## thermal ALD of Co on Co(0001) from Co(tmeda)Cl2, then O2, then CH3OH, doses: 10 Pa for 2 s then 100 Pa for 10 s then 100 Pa for 10 s, with 5 s purges, tmeda: tetramethylethylenediamine
a mean-field microkinetic model on rev-vdW-DF2 (worse than guessing on published processes) results
remark: this model missed its lab check; may miss an oxide, with no Hubbard U; the model has no sink for the precursor's carbon, so any that stays limits growth; no growth of Co, with solid C favoured; that may be false, as this functional puts deposition too far uphill
net Co deposition per ALD cycle at 200 °C: 0.00 atoms/nm²

## thermal ALD of CoSi2 on Si-terminated CoSi2(111) from Co(acac)3, then SiH3CH3, doses: 10 Pa for 2 s then 100 Pa for 10 s, with 5 s purges, acac: acetylacetonate
a mean-field microkinetic model on optB88-vdW//rev-vdW-DF2 (worse than guessing on published processes) results
remark: this model missed its lab check; growth from the precursor alone may be false; the model has no sink for the precursor's carbon, so any that stays limits growth; no growth of CoSi2, with solid SiO2 favoured; that may be false, as this functional puts deposition too far uphill
net Co deposition per ALD cycle at 400 °C: 0.0064 atoms/nm²
net Si deposition per ALD cycle at 400 °C: 0.013 atoms/nm²